First-principles data

| Formula | Symmetry | Case | Functional | Remark | Magnetization M [μ_B/atom] |
|---|---|---|---|---|---|
| DyLi₂Pb | Fm3̄m, #225 | on the lattice of DyPd2Pb | HSE06 | - | 1.02 |
| Fe₄Co₂PtNi₃ | Amm2, #38 | - | BEEF-vdW | - | 1.64 |
| Mn₅Fe₂Pd₇ | P4/mmm, #123 | - | HSE06 | not the ground state; doubtful: the cell isn't fully relaxed | 2.24 |
| NdOI | P4/nmm, #129 | - | LDA+U+SOC | - | 0.97 |
| MnRu₄Si₃ | I4/mmm, #139 | on the lattice of MnRu4Ge3 | r2SCAN | - | 0.00 |
| VCo | Pm3̄m, #221 | +3% uniaxial strain along [111] | WC | - | 0.91 |
| W2CoPt | Pmmm | - | WC | - | 0.10 |
| FePtNi₂ | P4/mmm, #123 | - | rSCAN | - | 1.32 |
| CoNi₂ | C2/m, #12 | - | OFR2 | - | 0.99 |
| V₂OH₂F₂ | C2/c, #15 | +3.6% shear strain between [010] and [001] | r2SCAN0 | - | 0.57 |
| IrCo2PdGa4 | C2/m | R-3m order | PBEsol | - | 0.19 |
| Ir₂CoPdSi₂ | P3m1, #156 | -1% biaxial strain in the (0001) plane | r2SCAN | - | 0.18 |
| Cu₅CoPd₃Pt | Pmm2, #25 | - | vdW-DF2 | - | 0.20 |
| RbCrVCl₆ | P3̄1c, #163 | +1% biaxial strain in the (0001) plane | PBEsol | - | 0.67 |
| MnRh₂In | P4/mmm, #123 | +1% biaxial strain in the (001) plane | LAK | - | 1.17 |
| BaTaIrO₆ | P312, #149 | - | r2SCAN | - | 0.22 |
| MnFeZn₄ | Immm, #71 | +3.38% shear strain between [100] and [001] | HISS | - | 1.07 |
| Fe2MnNi | Fm-3m | on the lattice of Fe2MnPt | LDA | - | 2.18 |
| TaCo | Pm3̄m, #221 | - | SOGGA | not the ground state | 0.81 |
| MnCo₄In₃ | R3̄m, #166 | +1.5% biaxial strain in the (0001) plane, other dimensions held | PBEsol | - | 0.70 |
| K2BiRuO6 | Fm-3m | on the lattice of K2NbRuO6 | MS2 | - | 0.29 |
| CrPd₂Ag₆ | C2/m, #12 | - | MS-PBEl | - | 0.45 |
| LaCrH6 | R-3m | - | PBEsol+SOC | - | 0.00 |
| RbCrSe₂O₈ | P3̄, #147 | on the lattice of RbCrS2O8 | TASK | - | 0.25 |